TiVGaN [P6_3mc], (10-10)-oriented surface / r2SCAN meta-GGA / work function: 3.8 eV